[ωB97M-V/SMD//B3LYP-D4] aqueous SiF-O at a corner of the prism Si6O9, on the edge between its two triangles, whose other corners bear H, starting structure, before any attack on the bond at the dash: WBI of the Si–O bond to the leaving group = 0.73, IAO net charge q(Si) of the central atom = 2.02 e, leaving-oxygen IAO charge = -1.01 e, ε_HOMO = -12.079 eV, lowest unoccupied MO energy (orbital may be spatially diffuse) = 0.802 eV
[ωB97M-V/SMD//B3LYP-D4] transition state in the aqueous cleavage of the Si-O bond of Si(CH2Cl)(CH3)2-OSiH3 (a cluster model of a silylated oxide or low-k film) by H3PO4, 3 further explicit waters, etchant at 1 mol/L, direct path with no adduct; at this point: Si-O forms, Si-O breaks and 3 H transfers: WBI of the Si–O bond to the leaving group = 0.44, IAO net charge q(Si) of the central atom = 1.49 e, leaving-oxygen IAO charge = -0.91 e, Wiberg bond order of the Si–O bond being formed = 0.31
[ωB97M-V/SMD//B3LYP-D4] the third intermediate in the aqueous cleavage of the Si-O bond of SiF3-OSiH3 (a cluster model of SiO2) by H3PO4, 1 further explicit water, etchant at 1 mol/L, associative path; at this point: adduct: WBI of the Si–O bond to the leaving group = 0.41, IAO net charge q(Si) of the central atom = 1.98 e, leaving-oxygen IAO charge = -0.83 e
[ωB97M-V/SMD//B3LYP-D4] second transition state in the aqueous cleavage of the Si-O bond of Si-OH at a bridgehead of the cage Si(OSiH2O)3SiH (a cluster model of SiO2) by H3PO4, 3 further explicit waters, etchant at 1 mol/L, associative path; at this point: H transfer: WBI of the Si–O bond to the leaving group = 0.65, IAO net charge q(Si) of the central atom = 1.87 e, leaving-oxygen IAO charge = -0.77 e
[ωB97M-V/SMD//B3LYP-D4] fourth intermediate in the aqueous cleavage of the Si-O bond of SiF3-OZr(OH)3 (a cluster model of a silicate of Zr) by HF, 3 further explicit waters, etchant at 1 mol/L, associative path; at this point: adduct: WBI of the Si–O bond to the leaving group = 0.45, IAO net charge q(Si) of the central atom = 1.97 e, leaving-oxygen IAO charge = -0.82 e
[ωB97M-V/SMD//B3LYP-D4] third transition state in the aqueous cleavage of the Si-O bond of Si(OH)F2-OSi(OH)3 (a cluster model of SiO2) by HO2⁻ (keeping its O-O bond), 3 further explicit waters, etchant at 1 mol/L, associative path; at this point: 3 H transfers: WBI of the Si–O bond to the leaving group = 0.49, IAO net charge q(Si) of the central atom = 1.87 e, leaving-oxygen IAO charge = -1.00 e
[ωB97M-V/SMD//B3LYP-D4] third transition state in the aqueous cleavage of the Si-O bond of SiF3-OSn(OH)3 (a cluster model of a silicate of Sn) by water (helped by H3PO4), 3 further explicit waters, etchant at 1 mol/L, associative path; at this point: H transfer: WBI of the Si–O bond to the leaving group = 0.65, IAO net charge q(Si) of the central atom = 2.00 e, leaving-oxygen IAO charge = -0.91 e
[ωB97M-V/SMD//B3LYP-D4] second transition state in the aqueous cleavage of the Si-O bond of Si(OH)3-OAs(OH)2 (a cluster model of arsenic-doped oxide) by two HF, 3 further explicit waters, etchant at 1 mol/L, its parts already together, associative path; at this point: 2 H transfers: WBI of the Si–O bond to the leaving group = 0.49, IAO net charge q(Si) of the central atom = 1.90 e, leaving-oxygen IAO charge = -0.88 e